DFT results

At the ωB97M-V//ωB97X-D3(BJ) level, the gas-phase dissociative electron attachment e⁻ + VCpF → VCp⁻ + F (remark: not checked against measurements; a ground state's spin is unsure) shows a thermochemical threshold at 0 K of 6.32 eV. According to PBE0-D3(BJ)//ωB97X-D3(BJ), the gas-phase dissociative ionization Pt(OH)(Me-amd) + e⁻ → Pt(OH) + Me-amd⁺ (rearranged) + 2 e⁻ (Me-amd: N,N'-dimethylacetamidinato) (remark: not checked against measurements) has a thermochemical threshold at 0 K of 12.04 eV.